Calculated properties

BEEF-vdW gives Mo<sub>3</sub>S<sub>4</sub> (#148) (-2.25% uniaxial deformation along [1-100], cell otherwise fixed) an energy relative to the unstrained cell of 3.871 meV/atom and a uniaxial stress, positive in tension of -2.538 GPa.
PET-OMAD-S (machine-learned potential) gives Nb5Si3 (I4/mcm) (+1.5% uniaxial strain along [100]) an energy relative to the unstrained cell of 3.015 meV/atom and a uniaxial stress, positive in tension of 4.046 GPa.
rev-vdW-DF2 predicts that Sb2SSeTe (C2/m) ((100)-plane biaxial strain: -3%) has an energy relative to the unstrained cell of 14.46 meV/atom and a mean in-plane stress, positive in tension of -2.801 GPa.
SevenNet-l3i5 (machine-learned potential) predicts that Hg<sub>3</sub>Mg<sub>5</sub>S<sub>7</sub>Se (#156) (+2% biaxial strain parallel to (0001)) has an energy relative to the unstrained cell of 5.370 meV/atom and a mean in-plane stress, positive in tension of 1.693 GPa.
PET-MAD-S 1.6 (machine-learned potential) gives HfTaNb<sub>4</sub>B<sub>8</sub> (#12) (+2.25% biaxial strain parallel to (001), zero out-of-plane strain) an energy relative to the unstrained cell of 19.05 meV/atom and a mean in-plane stress, positive in tension of 12.46 GPa.
DFT-PBEsol predicts that Cr<sub>2</sub>Ir (#63) (-1.5% biaxial strain parallel to (001)) has an energy relative to the unstrained cell of 5.427 meV/atom and a mean in-plane stress, positive in tension of -4.489 GPa.
PET-OMat-S (machine-learned potential) gives β-MnB (+1.5% uniaxial deformation along [010], cell otherwise fixed) an energy relative to the unstrained cell of 3.719 meV/atom and a uniaxial stress, positive in tension of 9.201 GPa.
PET-OMat-S (machine-learned potential) predicts that Ba<sub>5</sub>SnS<sub>6</sub> (#12) (-1.5% biaxial strain parallel to (100)) has an energy relative to the unstrained cell of 3.166 meV/atom and a mean in-plane stress, positive in tension of -1.071 GPa.
SevenNet-l3i5 (machine-learned potential) predicts that V2OF5 (C2) (-1.2% biaxial strain in the (001) plane) has an energy relative to the unstrained cell of 0.342 meV/atom and a mean in-plane stress, positive in tension of -0.344 GPa.
MACE-MPA-0 (machine-learned potential) gives CoFeBi<sub>2</sub>O<sub>8</sub> (#65) (+1.5% biaxial strain parallel to (100)) an energy relative to the unstrained cell of 4.688 meV/atom and a mean in-plane stress, positive in tension of 3.878 GPa.
MACE-MPA-0 (machine-learned potential) gives Al<sub>8</sub>PAs<sub>3</sub>Sb<sub>4</sub> (#5) (+1.5% uniaxial deformation along [010], cell otherwise fixed) an energy relative to the unstrained cell of 1.596 meV/atom and a uniaxial stress, positive in tension of 1.322 GPa.
PET-OMat-S (machine-learned potential) predicts that U<sub>2</sub>RuGa<sub>8</sub> (#123) (+1.6% uniaxial strain parallel to [001]) (remark: not the ground state) has an energy relative to the unstrained cell of 1.700 meV/atom and a uniaxial stress, positive in tension of 1.801 GPa.
PET-OMat-S (machine-learned potential) gives Fe<sub>2</sub>Co<sub>5</sub>Ni<sub>5</sub> (#12) (+1% biaxial strain parallel to (010)) an energy relative to the unstrained cell of 1.524 meV/atom and a mean in-plane stress, positive in tension of 2.133 GPa.
PET-OMat-S (machine-learned potential) predicts that an atomically thin sheet of SnS<sub>2</sub> (under an in-plane biaxial strain of +3%) has an energy relative to the unstrained cell of 17.38 meV/atom and a mean in-plane stress, positive in tension of 2.186 N/m.
PET-OMat-S (machine-learned potential) gives La<sub>6</sub>CoSn<sub>2</sub> (#189) (+1.5% biaxial strain parallel to (0001), zero out-of-plane strain) an energy relative to the unstrained cell of 3.647 meV/atom and a mean in-plane stress, positive in tension of 1.208 GPa.
MACE-MPA-0 (machine-learned potential) gives W<sub>4</sub>Cr<sub>9</sub> (#166) (-2.4% biaxial strain parallel to (0001), zero out-of-plane strain) an energy relative to the unstrained cell of 24.31 meV/atom and a mean in-plane stress, positive in tension of -13.43 GPa.
PET-OMat-S+D3(BJ) (machine-learned potential) gives AgZnNbO4 (I-4) (+0.75% biaxial strain in the (001) plane) an energy relative to the unstrained cell of 0.150 meV/atom and a mean in-plane stress, positive in tension of 0.196 GPa.
DFT (r2SCAN) predicts that Sn<sub>3</sub>Si<sub>2</sub> (#160) (+0.8% uniaxial strain parallel to [11-20]) has an energy relative to the unstrained cell of 0.317 meV/atom and a uniaxial stress, positive in tension of 0.596 GPa.
PET-OMat-S (machine-learned potential) gives BaCaRh<sub>4</sub>In<sub>2</sub> (#10) (+1.2% biaxial strain parallel to (001)) an energy relative to the unstrained cell of 1.967 meV/atom and a mean in-plane stress, positive in tension of 1.055 GPa.
GFN1-xTB (tight binding) predicts that SnSi<sub>4</sub> (#119) (+2% biaxial strain parallel to (001), zero out-of-plane strain) has an energy relative to the unstrained cell of 9.716 meV/atom and a mean in-plane stress, positive in tension of 3.117 GPa.
PET-OMAD-S (machine-learned potential) gives ZrW<sub>2</sub>TiC<sub>4</sub> (#12) (+1.6% biaxial strain parallel to (001)) an energy relative to the unstrained cell of 9.654 meV/atom and a mean in-plane stress, positive in tension of 8.826 GPa.
SevenNet-l3i5 (machine-learned potential) predicts that URh2Si2 (I4/mmm) ((110)-plane biaxial strain: +2.4%) has an energy relative to the unstrained cell of 16.30 meV/atom and a mean in-plane stress, positive in tension of 6.387 GPa.
PET-OMAD-S (machine-learned potential) predicts that Hf<sub>4</sub>CN<sub>3</sub> (#15) (sheared by +1.5% between the [010] and [100] axes) has an energy relative to the unstrained cell of 1.400 meV/atom and a shear stress of 2.538 GPa.
SevenNet-0 (machine-learned potential) predicts that RuCo2NiAl4 (P4/mmm) (+2.4% biaxial strain in the (100) plane) has an energy relative to the unstrained cell of 6.797 meV/atom and a mean in-plane stress, positive in tension of 3.937 GPa.
SevenNet-l3i5 (machine-learned potential) gives Mg<sub>2</sub>AgF<sub>5</sub> (#63) (-1% biaxial strain parallel to (001)) an energy relative to the unstrained cell of 0.939 meV/atom and a mean in-plane stress, positive in tension of -1.165 GPa.
BLYP+D3 predicts that KClF<sub>6</sub> (#166) (+0.8% biaxial strain parallel to (11-20)) has an energy relative to the unstrained cell of 0.418 meV/atom and a mean in-plane stress, positive in tension of 0.538 GPa.
PET-OMAD-S (machine-learned potential) predicts that shandite-type Rh<sub>3</sub>Pb<sub>2</sub>S<sub>2</sub> (-0.8% biaxial strain parallel to (0001)) has an energy relative to the unstrained cell of 1.498 meV/atom and a mean in-plane stress, positive in tension of -1.654 GPa.
DFT-PBEsol predicts that RbYIn<sub>2</sub>Br<sub>6</sub> (#146) (-1.6% biaxial strain parallel to (10-10)) has an energy relative to the unstrained cell of 0.453 meV/atom and a mean in-plane stress, positive in tension of -0.102 GPa.
DFT (r2SCAN) gives ScTaO<sub>4</sub> (#4) (sheared by +3% between the [100] and [010] axes) an energy relative to the unstrained cell of 4.463 meV/atom and a shear stress of 4.330 GPa.
MACE-MPA-0 (machine-learned potential) predicts that SrCu<sub>2</sub>O<sub>2</sub> (#141) (-1% biaxial strain parallel to (100)) has an energy relative to the unstrained cell of 1.531 meV/atom and a mean in-plane stress, positive in tension of -1.667 GPa.
SevenNet-l3i5 (machine-learned potential) predicts that Ag<sub>2</sub>SiO<sub>3</sub> (#19) (+1.5% biaxial strain parallel to (001), zero out-of-plane strain) has an energy relative to the unstrained cell of 3.246 meV/atom and a mean in-plane stress, positive in tension of 2.320 GPa.
MACE-MPA-0+D3(BJ) (machine-learned potential) predicts that an atomically thin sheet of CdBr<sub>2</sub> (uniaxial strain of -1% in the sheet plane, transverse to the shortest primitive vector) has an energy relative to the unstrained cell of 0.318 meV/atom and a uniaxial stress, positive in tension of -0.220 N/m.